Simulation summary

amorphous oxide of In and Ga in the atomic ratio 1:5, O atom (bonded to 3 Ga; 2.92 Å from the defect) at interstitial H (charge +1; as a hydroxyl; nearest metals Ga at 2.5 Å, Ga at 2.6 Å, In at 2.8 Å, Ga at 2.8 Å and Ga at 2.8 Å) / LAK on r2SCAN geometries (remark: such values missed their lab check; a learned potential made the glass; includes a lasting rearrangement of the glass) / ¹⁷O C_Q: 5.23 MHz
amorphous In-Ga-Zn oxide (In:Ga:Zn = 1:4:1), O atom (bonded to 3 Ga and 1 Zn; to 2 Ga and 1 Zn without the defect; 3.34 Å from the defect) at interstitial H (charge -1; as a hydroxyl; nearest metals Ga at 2.5 Å, Zn at 2.5 Å, Ga at 2.5 Å, Ga at 2.5 Å and Ga at 2.7 Å) / LAK on r2SCAN geometries (remark: such values missed their lab check; a learned potential made the glass; metals trap two of the electrons, and in HSE06 such forms are almost never as stable as charge +1; includes a lasting rearrangement of the glass) / ¹⁷O C_Q: -1.83 MHz
amorphous oxide of Ga and Zn in the atomic ratio 1:1, O atom (bonded to 2 Ga and 1 Zn; 3.00 Å from the defect) at an O vacancy (charge 0; the missing O was bonded to 2 Ga and 1 Zn; nearest metals Ga at 1.5 Å, Ga at 1.7 Å, Ga at 3.5 Å, Ga at 3.6 Å and Zn at 3.6 Å) / r2SCAN (remark: such values missed their lab check; a learned potential made the glass; includes a lasting rearrangement of the glass) / ¹⁷O C_Q: 4.75 MHz / quadrupolar asymmetry: 0.40
amorphous In-Ga oxide (In:Ga = 1:2), O atom (bonded to 1 In and 2 Ga; 2.41 Å from the defect) at an O vacancy with two H 3.5 and 4.1 Å away (charge 0; as two H on metals; the missing O was bonded to 1 In and 2 Ga; the metals nearest to the vacant site are Ga at 2.0 Å, In at 2.0 Å, Ga at 2.3 Å, In at 3.0 Å and In at 3.5 Å) / LAK on r2SCAN geometries (remark: such values missed their lab check; a learned potential made the glass) / ¹⁷O C_Q: 5.93 MHz